Computed values

ZrAu2(100) surface (I4/mmm, tetragonal), 5.3 Å film
functional: HSE06
remark: doubtful: it includes the strain energy of another functional's geometry
surface energy σ: 1.84 J/m^2

MgBeZn2Te4(11-20) surface (P3m1, trigonal), 6.4 Å film
functional: HISS
remark: doubtful: it includes the strain energy of another functional's geometry
surface energy σ: 0.29 J/m^2

Ni3Cu(11-20) surface (R-3m, rhombohedral), 7.4 Å film
functional: r2SCAN
remark: doubtful: it includes the strain energy of another functional's geometry
surface energy σ: 2.31 J/m^2

NiAuIn4(101) surface (P4/mmm, tetragonal), 14.6 Å film
functional: BEEF-vdW
remark: doubtful: it includes the strain energy of another functional's geometry
surface energy σ: 0.61 J/m^2

AgAl3(110) surface (P4/nmm, tetragonal), 10.2 Å film
functional: PET-MAD-S 1.6 (machine-learned potential)
surface energy σ: 1.13 J/m^2

Hg4ZnSe2Te3 (Imm2), (100) surface, 8.9 Å film
functional: r2SCAN
surface energy σ: 0.16 J/m^2

Rh8Cu(110) surface (I4/mmm, tetragonal), 22.6 Å film
functional: r2SCAN
surface energy σ: 2.54 J/m^2

USi (Pnma), (010) surface, 5.2 Å film
functional: BEEF-vdW
remark: doubtful: it includes the strain energy of another functional's geometry
surface energy σ: 1.28 J/m^2

Mg4Ag5Bi (P4/mmm), (110) surface, 4.8 Å film
functional: r2SCAN
surface energy σ: 0.72 J/m^2

Sr2Sc2O5 (C2/m), (010) surface, 6.2 Å film
functional: HSE06
surface energy σ: 0.95 J/m^2

Ti2NiAs(001) surface (P2_1/m, monoclinic), 13.1 Å film
functional: SCAN+rVV10
remark: doubtful: it includes the strain energy of another functional's geometry
surface energy σ: 2.20 J/m^2

Pt3Cu (R-3m), (11-20) surface, 8.2 Å film
functional: PET-OMat-S (machine-learned potential)
surface energy σ: 2.00 J/m^2

ZrAuGa(11-20) surface (P6_3mc, hexagonal), 6.5 Å film
functional: HSE06
remark: doubtful: it includes the strain energy of another functional's geometry
surface energy σ: 1.90 J/m^2

ordered Ag3In0.5Al0.5(11-20) surface (R-3, rhombohedral), 11.5 Å film
functional: optB86b-vdW
remark: doubtful: it includes the strain energy of another functional's geometry
surface energy σ: 0.99 J/m^2

double perovskite La2ZnRhO6(010) surface, 8.5 Å film
functional: PBEsol
surface energy σ: 1.28 J/m^2

BaSr5O6(010) surface (C2/m, monoclinic), 16.5 Å film
functional: HSE06
surface energy σ: 1.29 J/m^2